Computed values

At the rev-vdW-DF2 level, the band of the antisymmetric Ge-H stretch of GeH3 bonded to Ge (2 modes per cell) at the reacting site after the step GeH4(g) → GeH3* + H* (at neighbouring atoms of two dimers in one row (bare Ge and bare Ge)) on clean Si(001)-(2×1) surface (2.4 nm² per periodic cell) (remark: not checked against measurements; the product may have lower forms) shows an infrared intensity per cell for polarization perpendicular to the surface of 11 km/mol.
At the rev-vdW-DF2 level, the band of the bend of OH bonded to Si (mixed with the motion of the slab's own bonds; Si-O stretch of OH bonded to Si; the 3rd highest in wavenumber of 3 such; one mode per cell) at the reacting site after the step Mo(CO)6 → Mo(CO)5* + CO on low-cristobalite SiO2(101) (single-silanol coverage: 4.9 nm⁻²) (1.6 nm² per periodic cell) (remark: not checked against measurements; the product may have lower forms; less sure, as it couples to atoms that were held) shows an infrared intensity per cell for polarization perpendicular to the surface of 35 km/mol.